amorphous In-Ga-Zn oxide (In:Ga:Zn = 4:1:1) by HSE (remark: a learned potential made the glass; not checked against measurements) -> mean electron effective mass, m_e* 0.235 m_0
amorphous In_5Ge_1O_x by r²SCAN (remark: a learned potential made the glass; not checked against measurements) -> mean electron effective mass, m_e* 0.212 m_0, optical dielectric constant 4.26, density 6.45 g/cm³
amorphous oxide of indium, hafnium and zinc, metal atomic ratio 3:1:2 by TASK (remark: a learned potential made the glass; not checked against measurements) -> mean electron effective mass, m_e* 0.324 m_0
amorphous In_5Sb_1O_x by r²SCAN (remark: a learned potential made the glass; not checked against measurements) -> mean electron effective mass, m_e* 0.202 m_0, optical dielectric constant 4.42, density 6.74 g/cm³
amorphous oxide of indium, gallium and zinc, metal atomic ratio 1:1:2 by r²SCAN (remark: a learned potential made the glass; not checked against measurements) -> mean electron effective mass, m_e* 0.238 m_0
amorphous oxide of indium, tin and zinc, metal atomic ratio 4:1:1 by r²SCAN (remark: a learned potential made the glass; not checked against measurements) -> mean electron effective mass, m_e* 0.195 m_0, optical dielectric constant 4.49, density 6.72 g/cm³
amorphous In-Ga-Zn oxide (In:Ga:Zn = 1:3:2) by r²SCAN (remark: a learned potential made the glass; not checked against measurements) -> mean electron effective mass, m_e* 0.258 m_0
amorphous In-Ga-Zn oxide (In:Ga:Zn = 2:1:3) by TASK (remark: a learned potential made the glass; not checked against measurements) -> mean electron effective mass, m_e* 0.269 m_0
amorphous oxide of indium, gallium and zinc, metal atomic ratio 1:4:1 by r²SCAN (remark: a learned potential made the glass; not checked against measurements) -> mean electron effective mass, m_e* 0.265 m_0
amorphous oxide of indium, gallium and zinc, metal atomic ratio 4:2:3 by r²SCAN (remark: a learned potential made the glass; not checked against measurements) -> mean electron effective mass, m_e* 0.220 m_0
amorphous In_1Zn_2O_x by r²SCAN (remark: a learned potential made the glass; not checked against measurements) -> mean electron effective mass, m_e* 0.193 m_0
amorphous In_2Ga_1O_x by r²SCAN (remark: a learned potential made the glass; not checked against measurements) -> mean electron effective mass, m_e* 0.214 m_0
amorphous Ga_5Zn_1O_x by TASK (remark: a learned potential made the glass; not checked against measurements) -> mean electron effective mass, m_e* 0.332 m_0
amorphous In_5Ti_1O_x by TASK (remark: a learned potential made the glass; not checked against measurements) -> mean electron effective mass, m_e* 0.350 m_0
amorphous In-Sn oxide (In:Sn = 1:1) by TASK (remark: a learned potential made the glass; not checked against measurements) -> mean electron effective mass, m_e* 0.250 m_0
amorphous oxide of indium, tin and zinc, metal atomic ratio 1:1:1 by HSE (remark: a learned potential made the glass; not checked against measurements) -> mean electron effective mass, m_e* 0.232 m_0
amorphous oxide of indium, gallium and zinc, metal atomic ratio 2:1:1 by r²SCAN (remark: a learned potential made the glass; not checked against measurements) -> mean electron effective mass, m_e* 0.222 m_0
amorphous oxide of indium, tungsten and zinc, metal atomic ratio 3:1:2 by r²SCAN (remark: a learned potential made the glass; not checked against measurements) -> mean electron effective mass, m_e* 0.352 m_0, optical dielectric constant 4.36, density 6.67 g/cm³
amorphous In-Ga-Zn oxide (In:Ga:Zn = 5:1:3) by TASK (remark: a learned potential made the glass; not checked against measurements) -> mean electron effective mass, m_e* 0.258 m_0